* cubic RhAsSe (No. 198): DFT-LDA (remark: without LO-TO splitting) ω_max(Γ) 283 cm⁻¹
* cubic CoMnTiGe (No. 216): PET-OMat-S (machine-learned potential) (remark: without LO-TO splitting) ω_max(Γ) 278 cm⁻¹
* Ca3GaN3 (P4/mmm): rev-vdW-DF2 (remark: without LO-TO splitting) ω_max(Γ) 777 cm⁻¹
* tetragonal IrLaAs (No. 109), +2% biaxial strain parallel to (100), zero out-of-plane strain: DFT (PBEsol) (remark: without LO-TO splitting) ω_max(Γ) 229 cm⁻¹
* trigonal Mg2CaSb2 (No. 164), 2 GPa: DFT-LDA (remark: without LO-TO splitting) ω_max(Γ) 259 cm⁻¹
* tetragonal AlTiC2 (No. 123): HISS+SOC (remark: without LO-TO splitting) ω_max(Γ) 631 cm⁻¹
* rhombohedral AgAuCl6 (No. 148), -1.5% biaxial strain parallel to (0001), zero out-of-plane strain: PBEsol+D3(BJ)-ATM (remark: without LO-TO splitting) ω_max(Γ) 320 cm⁻¹
* orthorhombic SrAu2GeSn (No. 44): PET-OMat-S (machine-learned potential) (remark: without LO-TO splitting) ω_max(Γ) 197 cm⁻¹
* cubic SnPtMn2 (No. 216): optPBE-vdW (remark: not the ground state; without LO-TO splitting) ω_max(Γ) 191 cm⁻¹
* orthorhombic PtTa (No. 51), uniaxial strain ε = +1% along [001]: DFT (PBEsol) (remark: without LO-TO splitting) ω_max(Γ) 182 cm⁻¹
* HfZrGe2O8 (I-4m2), -1.5% biaxial strain in the (100) plane: r2SCAN meta-GGA (remark: without LO-TO splitting) ω_max(Γ) 948 cm⁻¹
* Zr2AlC MAX phase (P63/mmc): r2SCAN meta-GGA (remark: without LO-TO splitting) ω_max(Γ) 567 cm⁻¹